1. Cd2PbO4 (space group Pbam), (100) slab: r2SCAN specific surface energy 1.1 J/m^2
2. ScAl2Ge2 (space group P-3m1), (01-11) surface: r2SCAN specific surface energy 0.8 J/m^2
3. RhMgP (space group Pnma), (101) slab: r2SCAN specific surface energy 1.1 J/m^2
4. Ti5Si3N (space group P63/mcm), (10-12) surface: r2SCAN specific surface energy 2.3 J/m^2
5. NiTe (space group R3m), (12-32) surface, no spin: r2SCAN specific surface energy 0.6 J/m^2
6. Cr9Si2O15(CH3)2(BO3) (space group P-1), (0001) slab: r2SCAN+U+rVV10 specific surface energy 0.0 J/m^2
7. Ga2CdO4 (space group R-3m), (10-11) slab: r2SCAN specific surface energy 0.6 J/m^2
8. Au2Pt3La (space group R3m), (10-11) slab: LDA specific surface energy 1.6 J/m^2